DFT results

Task: estimate the HSE06+BSE result for rhombohedral Al<sub>6</sub>N<sub>5</sub>As (R3).
Answer: 589 nm refractive index with excitonic contributions included 2.441